DFT results

[r2SCAN meta-GGA] wurtzite Al0.75Sc0.25N alloyed with Lu at 2.08% of the cation sites, stress-free, single Al35Sc12LuN48 special quasirandom structure, lowest-barrier path found without constraints for polarization reversal in 48 formula units (remark: not checked against measurements): ferroelectric switching barrier = 72.4 meV per formula unit
[RPBE//rev-vdW-DF2] decomposition CH2CC* → CHCC* + H* over Si-terminated IrSi(011), indexed with b < a < c: activation barrier relative to the adsorbed reactant = 1.56 eV